Computed values

Crystal; Space group; Method; Result
cubic intermetallic Ca2MgSn; Fm-3m; r2SCAN; "absorptive part of the interband relative permittivity at 0.5 eV 40; absorptive part of the interband relative permittivity at 0.75 eV 31; absorptive part of the interband relative permittivity at 1 eV 33; absorptive part of the interband relative permittivity at 1.25 eV 33; absorptive part of the interband relative permittivity at 1.5 eV 14; absorptive part of the interband relative permittivity at 2 eV 17"
monoclinic intermetallic Ca3Zn7Ga4; C2/m; r2SCAN; "absorptive part of the interband relative permittivity at 3 eV 14; absorptive part of the interband relative permittivity at 5 eV 5.4"
La2RuRh3Si4; P-4m2; r2SCAN; "absorptive part of the interband relative permittivity at 3 eV 11; absorptive part of the interband relative permittivity at 5 eV 9.2"
rhombohedral intermetallic MgZr3Ni8; R3m; r2SCAN; "absorptive part of the interband relative permittivity at 0.5 eV 102; absorptive part of the interband relative permittivity at 0.75 eV 69; absorptive part of the interband relative permittivity at 1 eV 52; absorptive part of the interband relative permittivity at 1.25 eV 52; absorptive part of the interband relative permittivity at 1.5 eV 41; absorptive part of the interband relative permittivity at 2 eV 24"
trigonal intermetallic LaScNi2Sn2; P-3m1; r2SCAN; "absorptive part of the interband relative permittivity at 0.5 eV 25; absorptive part of the interband relative permittivity at 0.75 eV 26; absorptive part of the interband relative permittivity at 1 eV 19; absorptive part of the interband relative permittivity at 1.25 eV 13; absorptive part of the interband relative permittivity at 1.5 eV 18; absorptive part of the interband relative permittivity at 2 eV 12"
rhombohedral lanthanum rhodium selenide (La2RhSe); R-3m; r2SCAN+rVV10; "absorptive part of the interband relative permittivity at 0.5 eV 4.9; absorptive part of the interband relative permittivity at 0.75 eV 7.7; absorptive part of the interband relative permittivity at 1 eV 7.5; absorptive part of the interband relative permittivity at 1.25 eV 4.4; absorptive part of the interband relative permittivity at 1.5 eV 11; absorptive part of the interband relative permittivity at 2 eV 8.1"
D023 ZrAl3; I4/mmm; r2SCAN; "absorptive part of the interband relative permittivity at 0.5 eV 16; absorptive part of the interband relative permittivity at 0.75 eV 19; absorptive part of the interband relative permittivity at 1 eV 26; absorptive part of the interband relative permittivity at 1.25 eV 26; absorptive part of the interband relative permittivity at 1.5 eV 25; absorptive part of the interband relative permittivity at 2 eV 32"
ScRuRhGa; F-43m; r2SCAN; "absorptive part of the interband relative permittivity at 3 eV 12; absorptive part of the interband relative permittivity at 5 eV 13"
Y3Mg2RhIr2In; Amm2; r2SCAN; "absorptive part of the interband relative permittivity at 3 eV 14; absorptive part of the interband relative permittivity at 5 eV 6.3"
Ca2ZnAl2; Immm; r2SCAN; "absorptive part of the interband relative permittivity at 0.5 eV 20; absorptive part of the interband relative permittivity at 0.75 eV 24; absorptive part of the interband relative permittivity at 1 eV 34; absorptive part of the interband relative permittivity at 1.25 eV 40; absorptive part of the interband relative permittivity at 1.5 eV 21; absorptive part of the interband relative permittivity at 2 eV 15"
tetragonal intermetallic SrAu2InGa; P4/nmm; r2SCAN; "absorptive part of the interband relative permittivity at 3 eV 5.1; absorptive part of the interband relative permittivity at 5 eV 5.7"
orthorhombic intermetallic LaYRhGa; Amm2; r2SCAN; "absorptive part of the interband relative permittivity at 3 eV 12; absorptive part of the interband relative permittivity at 5 eV 6.3"
monoclinic intermetallic YPd4Pt; C2/m; r2SCAN; "absorptive part of the interband relative permittivity at 3 eV 12; absorptive part of the interband relative permittivity at 5 eV 7.9"
rhombohedral intermetallic SrNiPd2In4; R-3m; r2SCAN; "absorptive part of the interband relative permittivity at 3 eV 8.7; absorptive part of the interband relative permittivity at 5 eV 5.7"
orthorhombic cerium iridium silicide (CeIrSi2); Cmcm; r2SCAN; "absorptive part of the interband relative permittivity at 0.5 eV 82; absorptive part of the interband relative permittivity at 0.75 eV 50; absorptive part of the interband relative permittivity at 1 eV 41; absorptive part of the interband relative permittivity at 1.25 eV 30; absorptive part of the interband relative permittivity at 1.5 eV 25; absorptive part of the interband relative permittivity at 2 eV 17"
monoclinic scandium zirconium niobium nitride (Sc3Zr2NbN6); C2/m; r2SCAN; "absorptive part of the interband relative permittivity at 0.5 eV 48; absorptive part of the interband relative permittivity at 0.75 eV 38; absorptive part of the interband relative permittivity at 1 eV 14; absorptive part of the interband relative permittivity at 1.25 eV 24; absorptive part of the interband relative permittivity at 1.5 eV 11; absorptive part of the interband relative permittivity at 2 eV 3.3"
orthorhombic barium silver silicide (BaAg4Si2); Cmmm; r2SCAN; "absorptive part of the interband relative permittivity at 0.5 eV 45; absorptive part of the interband relative permittivity at 0.75 eV 23; absorptive part of the interband relative permittivity at 1 eV 15; absorptive part of the interband relative permittivity at 1.25 eV 11; absorptive part of the interband relative permittivity at 1.5 eV 11; absorptive part of the interband relative permittivity at 2 eV 12"
orthorhombic zirconium indium carbide (Zr3InC); Cmcm; r2SCAN; "absorptive part of the interband relative permittivity at 0.5 eV 32; absorptive part of the interband relative permittivity at 0.75 eV 18; absorptive part of the interband relative permittivity at 1 eV 12; absorptive part of the interband relative permittivity at 1.25 eV 14; absorptive part of the interband relative permittivity at 1.5 eV 16; absorptive part of the interband relative permittivity at 2 eV 17"
monoclinic intermetallic Sr3Pd2Cu4; C2/m; r2SCAN; "absorptive part of the interband relative permittivity at 3 eV 8.6; absorptive part of the interband relative permittivity at 5 eV 3.7"
quaternary Heusler MnFeCoSi; -; r2SCAN; "absorptive part of the interband relative permittivity at 0.5 eV 42; absorptive part of the interband relative permittivity at 0.75 eV 51; absorptive part of the interband relative permittivity at 1 eV 22; absorptive part of the interband relative permittivity at 1.25 eV 21; absorptive part of the interband relative permittivity at 1.5 eV 21; absorptive part of the interband relative permittivity at 2 eV 16"
tetragonal intermetallic Sr5Mg4Ag; P4/mmm; r2SCAN; "absorptive part of the interband relative permittivity at 0.5 eV 69; absorptive part of the interband relative permittivity at 0.75 eV 20; absorptive part of the interband relative permittivity at 1 eV 11; absorptive part of the interband relative permittivity at 1.25 eV 6.3; absorptive part of the interband relative permittivity at 1.5 eV 5.9; absorptive part of the interband relative permittivity at 2 eV 11"
cubic sodium actinium cobalt oxide (NaAc4Co3O12); Im-3; r2SCAN+U; "absorptive part of the interband relative permittivity at 0.5 eV 7.3; absorptive part of the interband relative permittivity at 0.75 eV 7.4; absorptive part of the interband relative permittivity at 1 eV 7.9; absorptive part of the interband relative permittivity at 1.25 eV 5.2; absorptive part of the interband relative permittivity at 1.5 eV 2.8; absorptive part of the interband relative permittivity at 2 eV 2.0"
monoclinic intermetallic La2ScGa; P2_1/m; r2SCAN; "absorptive part of the interband relative permittivity at 3 eV 13; absorptive part of the interband relative permittivity at 5 eV 5.4"
Ta3RhBe8; P3m1; r2SCAN; "absorptive part of the interband relative permittivity at 0.5 eV 70; absorptive part of the interband relative permittivity at 0.75 eV 42; absorptive part of the interband relative permittivity at 1 eV 35; absorptive part of the interband relative permittivity at 1.25 eV 29; absorptive part of the interband relative permittivity at 1.5 eV 40; absorptive part of the interband relative permittivity at 2 eV 23"